Computed values

According to r2SCAN+rVV10, a bilayer of α-In2Se3-type In2Te3 (fourfold side down) on α-In2Se3-type In2Te3 (fourfold side up) midway between AcBbA BcCaB and AcBbA CaAbC stacking (sites labeled bottom to top, uppercase for anions and lowercase for cations) (remark: not checked against measurements; a layer's own planes slip at some shifts, so it may keep its form only by symmetry) has a stacking energy relative to AcBbA BcCaB of 23.31 meV per unit cell and an interlayer spacing d (between the facing atomic planes) of 3.545 angstrom.